Simulation summary

| crystal | symmetry | method | formation energy [eV per atom] |
|---|---|---|---|
| Sb6Te13 | P-3m1 | rev-vdW-DF2 | -0.05 |